DFT results

1. cubic Au2 Ga1 Mn1 [Fm-3m], (110) surface, d_slab = 6.7 Å: PBEsol net magnetization 1.05 μB/atom
2. triclinic Ge2 Se3 Sn1 Y6 [P-1]: r2SCAN+SOC D(E) averaged from about 0.4 eV below to about 0.4 eV above E_F 0.221 states/eV per atom
3. hexagonal Mo1 S8 Ta1 V2 [P-6m2]: HSE06+D3(BJ) D(E) averaged from about 0.4 eV below to about 0.4 eV above E_F 0.113 states/eV per atom, DOS spin polarization near E_F -17.75 %, largest atomic spin magnetic moment 1.044 μ_B
4. orthorhombic Al1 B2 Co1 Mn1 [Amm2], (010) surface, d_slab = 8.7 Å: PBEsol work function Φ 4.90 eV
5. Ta5W4Al [P4/mmm]: optB88-vdW D(E) averaged from about 0.2 eV below to about 0.2 eV above E_F 0.533 states/eV per atom
6. CsCaSbBr6 [P312], (11-20) surface, 7.3 Å film: PBEsol ionization energy 6.65 eV
7. tetragonal Ag1 As1 Li2 Se4 [I-42m]: DD-RSH-CAM computed bandgap energy 1.75 eV
8. tetragonal In3 Mg1 Pd4 [I4/mmm], Cd-for-Mg substitution, 1/4 substitution: PBEsol energy of substitution 0.72 eV
9. trigonal Au1 Pt2 Zn7 [P3m1], (11-20) surface, d_slab = 8.5 Å: r²SCAN surface energy per unit area 0.96 J m⁻²
10. monoclinic Ag1 Au1 O4 Pd2 [P2/m], neutral Ag antisite on the Pd site (6-fold site), vs. pure elements, 24 atoms/cell: BLYP (remark: doubtful: it includes the strain energy of another functional's geometry) energy of formation 1.88 eV
11. trigonal Hf3 S5 Se5 Ta2 [P3m1], As-for-S substitution (site 1 of 5), 1/15 substitution: r2SCAN+D3(BJ) lattice parameter along the a axis 3.591 angstrom, lattice parameter c 30.29 angstrom, average distance from the impurity site to the 3 nearest atoms 2.560 angstrom, relative change in mean atomic volume 0.334 %
12. Co2AlSi2 [P-3m1], Ru substituting for Al, 1 in 6: WC D(E) averaged from about 0.4 eV below to about 0.4 eV above E_F 0.441 states/eV per atom, DOS spin polarization near E_F -7.76 %, net spin magnetic moment per cell 2.803 μ_B, largest atomic spin magnetic moment 1.214 μ_B